{"formula": "In4GaP2Sb3", "sg": "R3m, no. 160", "case": "+2.4% biaxial strain in the (0001) plane, other dimensions held", "xc": "PBE0-1/3", "calculated bandgap [eV]": 0.90}
{"formula": "InAl3AsSb3", "sg": "R3m, no. 160", "xc": "PBEsol", "speed of sound (shear waves, polycrystal) [km s⁻¹]": 2.477, "Debye characteristic temperature from elastic data [K]": 268.2}
{"formula": "SrAgPO4", "sg": "Cmcm", "xc": "r²SCAN+D4", "volume per atom [Å3/atom]": 13.9}
{"formula": "Ru3Mo3N4", "sg": "P4mm, no. 99", "xc": "PET-OMat-S (machine-learned potential)", "lowest zone-center optical phonon frequency (negative if imaginary) [cm⁻¹]": -100.4}
{"formula": "Cd2Mg3S3Se2", "sg": "Imm2, no. 44", "xc": "r²SCAN", "volumetric mass density [g/cc]": 3.655, "nearest-neighbor distance averaged over all atoms [Å]": 2.502, "lattice parameter along the a axis [Å]": 4.145, "b-axis lattice constant [Å]": 4.159, "length of lattice vector c [Å]": 29.09, "average Mg-site bond length (4 nearest neighbors) [Å]": 2.498}
{"formula": "SrCa2As2", "sg": "P-3m1, no. 164", "xc": "LDA", "average electron effective mass [mₑ]": 0.65}
{"formula": "ordered AlSb0.5As0.5", "sg": "P4/mmm, no. 123", "xc": "r²SCAN+SOC", "N(E) within ~0.2 eV of EF [states/eV per atom]": 0.481, "average vF [10⁵ m/s]": 6.133}
{"formula": "Pd2InF8", "sg": "C2/m, no. 12", "case": "-0.5% uniaxial strain along [010]", "xc": "r²SCAN", "N(E) within ~0.4 eV of EF [states/eV per atom]": 0.226, "energy relative to the unstrained structure [meV atom⁻¹]": 0.180, "axial stress under uniaxial loading (tensile positive) [GPa]": -0.655}
{"formula": "CuNiAgIn2", "sg": "Cm, no. 8", "xc": "PBEsol", "lattice parameter along the a axis [Å]": 7.512, "b-axis lattice constant [Å]": 4.335, "length of lattice vector c [Å]": 5.250, "volumetric mass density [g/cc]": 8.931, "nearest-neighbor distance averaged over all atoms [Å]": 2.564, "avg. distance from Ag to its 11 NNs [Å]": 2.825}
{"formula": "AlNb2C2", "sg": "Immm, no. 71", "xc": "r²SCAN+SOC", "N(E) within ~0.2 eV of EF [states/eV per atom]": 0.408}
{"formula": "Mn2Fe2InGa3", "sg": "Fmmm, no. 69", "xc": "r²SCAN", "remark": "not the ground state", "net magnetization [μB per atom]": 1.46}
{"formula": "ZrNi2P2", "sg": "I4/mmm, no. 139", "xc": "r²SCAN", "remark": "without LO-TO splitting", "highest phonon wavenumber at q = 0 (without LO–TO splitting) [cm⁻¹]": 445}